Computed values

According to MACE-MPA-0 (machine-learned potential), tetragonal ordered K$_{0.25}$Na$_{0.75}$In$_{0.5}$Al$_{0.5}$ [P$\bar{4}$m2] (-0.5% strain applied along the [110] axis) has an energy relative to the unstrained cell of 0.044 meV/atom and a uniaxial stress, positive in tension of -0.112 GPa.
At the Stillinger-Weber (force field) level, a nanosheet of ordered WSe$_{1.5}$S$_{0.5}$ (uniaxial strain of +3% parallel to the shortest primitive vector) shows an energy relative to the unstrained cell of 10.14 meV/atom and a uniaxial stress, positive in tension of 3.493 N/m.
At the PET-OMat-S+D3(BJ) (machine-learned potential) level, monoclinic strontium indium tantalum oxide (Sr$_{2}$InTaO$_{6}$) [C2/m] (+3% isotropic strain within the (100) plane) shows an energy relative to the unstrained cell of 21.00 meV/atom and a mean in-plane stress, positive in tension of 7.825 GPa.
According to PBE+D4, orthorhombic MgAl$_{3}$ intermetallic [Cmmm] (+1.5% isotropic strain within the (001) plane) (remark: doubtful) has an energy relative to the unstrained cell of 3.131 meV/atom.
At the MACE-MPA-0+D3(BJ) (machine-learned potential) level, corundum-type Rh$_{2}$O$_{3}$ (biaxially strained by +1.5% in the (10$\bar{1}$0) plane, cell otherwise fixed) shows an energy relative to the unstrained cell of 7.128 meV/atom and a mean in-plane stress, positive in tension of 6.803 GPa.
According to PET-MAD-S 1.6 (machine-learned potential), tetragonal ordered Sn$_{0.5}$Ge$_{0.5}$ [I$\bar{4}$m2] (+1.6% isotropic strain within the (001) plane) has an energy relative to the unstrained cell of 3.336 meV/atom and a mean in-plane stress, positive in tension of 1.147 GPa.
According to rev-vdW-DF2, WMoSe2Te2 [Cm] (-1.2% uniaxial strain along [010]) has an energy relative to the unstrained cell of 1.604 meV/atom and a uniaxial stress, positive in tension of -1.817 GPa.
According to GGA-PBE, aluminum nitride (AlN) (-1.5% isotropic strain within the (11$\bar{2}$0) plane) has an energy relative to the unstrained cell of 5.964 meV/atom and a mean in-plane stress, positive in tension of -5.882 GPa.